Simulation summary

amorphous 4:1:1 indium-gallium-zinc oxide, O atom (bonded to 4 In; 2.81 Å from the defect) at an O vacancy holding one H (charge -1; as H on metal; the missing O was bonded to 3 In and 1 Zn; nearest metals In at 1.9 Å, Zn at 2.2 Å, In at 2.3 Å, In at 2.5 Å and Ga at 3.2 Å); HSE06 on r²SCAN geometries (remark: such values missed their lab check; a learned potential made the glass; it may ionize in a larger cell; metals trap two of the electrons, and in HSE06 such forms are almost never as stable as charge +1); quadrupole coupling C_Q of ¹⁷O 3.29 MHz
GaN(0001), with H on three in four of the top Ga atoms, recoil ejection of N from the surface, N atom 2.31 Å below the topmost atom, with 4 N-Ga bonds to the surface, 11.93 eV recoil along the outward surface normal, 1.05 nm² cell, 0 K, single trajectory; r²SCAN molecular dynamics; greatest force pulling the N back 5.86 eV/Å; rise of the N at the greatest force 1.60 Å; angle of its flight from the normal (as the N comes clear) 49 degrees; kinetic energy of its lateral motion (as the N comes clear) 0.47 eV; kinetic energy of the slab (as the N comes clear) 2.29 eV; largest displacement in the slab (as the N comes clear) 0.64 Å
Hf(NH)F3* dissociation to HfNF3* + H* on the HfN(100) surface exposing both Hf and N; harmonic transition-state theory on r²SCAN+rVV10//rev-vdW-DF2 (remark: the same calculation in rev-vdW-DF2 missed its lab check on barriers; the barrier may be too low, as DFT didn't follow the whole path); log10 of the forward rate constant in s⁻¹ (200 °C) -1.1; log10 of the forward rate constant in s⁻¹ (300 °C) 1.5; log10 of the forward rate constant in s⁻¹ (400 °C) 3.3; log10 of the backward rate constant in s⁻¹ (300 °C, per site at unit coverages) 0.5
ordered In0.75Al0.25As (P-43m), Rh-for-Al substitution, ordered alloy; DD-RSH-CAM (remark: a charge may not be stable); zero phonon line (hole capture at charge -1) 0.59 eV